Simulation summary

Calculations on CsInSn2Br6 in Pmn21 with r²SCAN+rVV10 yield a ΔH_f of -1.1 eV/atom.

With r²SCAN, we obtain for BeLiP₂Sc in P3m1 a shear modulus G of 66 GPa and a Young's modulus of elasticity of 159 GPa.

Calculations on AgRbSe in P-6m2 with HSE yield a calculated electronic band gap of 1.0 eV.

With GGA-PBE, we obtain for Co₂FeGa in Fm-3m a mass per unit volume of 8.64 g/cm^3, a formation energy ΔE_cp relative to the most competing phases of -62 meV atom⁻¹, a cohesive energy of 4.62 eV/atom and a DOS at E_F of 0.26 per eV per atom.

Calculations on LiMoO₂ in P-1 with r²SCAN yield a calculated minimum direct band gap of 1.32 eV.

With r²SCAN, we obtain for InNaTe₂ in I-42d a net spin moment of 0.0 μB per atom.

With r²SCAN+rVV10, we obtain for CaI₆Sc₂ in P312 a net spin moment of 0.0 μB per atom.

Calculations on MnO₆PtSr₂ in Fm-3m with GGA-PBE yield a V/N of 12 Å³ per atom.

Calculations on SbF5 in Cc with r²SCAN+D4 yield a ΔH_f of -2.4 eV/atom.

With r²SCAN, we obtain for As₂HfLi in R-3m (NM calculation) a ΔH_f of -0.8 eV/atom.

With r²SCAN+U, we obtain for CoO₇Sr₂Zr₂ in Cmcm a largest atomic magnetic moment of 2.50 μB, a net magnetization of 0.00 T and an energetic preference for ferromagnetism over the lowest-lying alternative ordering of -9 meV per magnetic atom.

Calculations on manganese tetraboride (MnB₄) in Pnnm with r²SCAN yield a shear modulus G of 263.3 GPa and a Young's modulus of elasticity of 601 GPa.

With HSE, we obtain for BaPtF6 in R-3m a calculated minimum direct band gap of 4.96 eV, a mass per unit volume of 6.17 g/cm^3 and a formation energy ΔE_cp relative to the most competing phases of -202 meV atom⁻¹.

With GGA-PBEsol, we obtain for BaPt₃Si₂Zn₃ in Cmcm a net spin moment of 0.0 μB per atom.

Calculations on phosphorus trichloride (PCl₃) in Pnma with r²SCAN+D4 yield a mass per unit volume of 2.00 g/cm^3 and a formation energy ΔE_cp relative to the most competing phases of -97 meV atom⁻¹.

With r²SCAN, we obtain for MoOs3 in P63/mmc a V/N of 14 Å³ per atom.